Simulation summary

crystal & case & theory & WBI(B–O_leaving) & IAO charge on the central B atom [e] & intrinsic atomic orbital (IAO) charge of the departing oxygen [e] & Wiberg index for the partially formed B-O bond \\
\hline
the first transition state in the aqueous cleavage of the B-O bond of B(OH)2-OSi(OH)3 (a cluster model of borosilicate glass) by H3PO4 & 6 further explicit waters, etchant at 1 mol/L, associative path; at this point: B-O forms and H transfer & ωB97M-V/SMD//B3LYP-D4 & 0.88 & 0.90 & -0.88 & 0.29 \\